First-principles data

Compound, Space group, Theory, Incompressibility [GPa]
SnGeO4, Pmmm, PBEsol, 204
Li2CoTiO4, C2/m, CHGNet 0.3.0 (machine-learned potential), 86
Co2PtPdNi8, Pm, EAM (force field), 185
ordered CuBr0.25Cl0.75, P-43m, PBEsol, 61
CoCu, C2/m, EAM (force field), 140
Sr3ZrTiRuO9, P3m1, MACE-MPA-0 (machine-learned potential), 151
Fe2PdCo3Ni3, P31m, EAM (force field), 157
MnCoAs, P-62m, MACE-MPA-0 (machine-learned potential), 140
Ta3Nb3CN5, P4mm, PET-OMat-S (machine-learned potential), 302
ordered Ga0.2Al0.8P0.6As0.4, Imm2, PET-MAD-S 1.6 (machine-learned potential), 74
Ga2Al3B3N8, Pm, PET-OMAD-S (machine-learned potential), 236
ordered YTa0.5Nb0.5O4, C2, MACE-MPA-0 (machine-learned potential), 141
Mg2TiSiO6, R3, PBEsol, 206
In3GaSb4, Amm2, r2SCAN+D3(BJ), 48
Ba2CaPbO, P4/mmm, SevenNet-l3i5 (machine-learned potential), 36
Na4MgTe2Cl2, I4/mmm, r2SCAN, 29